First-principles data

Rb2AgCoCl6 (P-3m1) / r2SCAN / formation energy -1.38 eV per atom
Hf2PdN (Cmcm), +1% uniaxial strain along [100] / MACE-MPA-0 (machine-learned potential) / volume 15.0 Å³ per atom